Calculated properties

[HSE] tin sesquioxide (P21/c, monoclinic): computed minimum direct energy gap = 2.61 eV
[r²SCAN] SnAl5Ca5 (P-6m2, hexagonal): total magnetic moment per atom = 0.00 μB/atom
[r2SCAN+rVV10] Bi8Pt3Co (P2/m, monoclinic): total magnetic moment per atom = 0.00 μB/atom
[PBEsol, with independent particles] Ni13Ti3 (P4/mmm, tetragonal), gap: HSE06, wavelength: 193, period: 100, width: 30, height: 150: refractive index n of the film at 193 nm = 0.90, thin-film extinction coefficient (k) at λ = 193 nm = 1.94
[r2SCAN+rVV10] Sc2Si (Pnma, orthorhombic): ω_p,mid/ω_p,max (principal values) = 0.76, fraction of incident solar radiation absorbed by a flat surface = 53 %, T_vis (daylight, 10 nm thick film) = 24 %, −Re(ε)/Im(ε) at a wavelength of 633 nm = 0.00, reflectance at 633 nm = 45 %, difference in reflectivity between polarization directions at a wavelength of 633 nm = 4 points
[r²SCAN] Ga2NiLu (Cmcm, orthorhombic): mean atomic volume = 16.2 A^3/atom
[r²SCAN] Zr2TaC3 (I4/mmm): ΔE_f = -0.91 eV/atom
[GGA-PBEsol] orthorhombic magnesium germanium nitride (Pna21, orthorhombic): crystallographic density D_x = 4.40 g/cc, E_hull (compound itself excluded from the hull) = -243 meV atom⁻¹ [expt.: density = 4.41 g/cm³ (X-ray density, X-ray powder diffraction)]
[r²SCAN] Pb2Ni2NbSc (R3m, rhombohedral): total magnetic moment per atom = 0.00 μB/atom
[r2SCAN+rVV10] Lu2SrSe4 (Pnma, orthorhombic): total magnetic moment per atom = 0.00 μB/atom
[r²SCAN] bismuth triazide (P-1, triclinic): crystallographic density D_x = 3.93 g/cc, E_hull (compound itself excluded from the hull) = 601 meV atom⁻¹, cohesive energy = 3.95 eV/atom
[G0W0 with spin-orbit coupling] Bi6MoO12 (R-3): computed band gap = 2.57 eV